DFT results

crystal	system	method	calculated VBM–CBM gap [eV]
half-Heusler TiPtGe	(110) slab, 6.3 Å thick	DFT-HSE06	0.00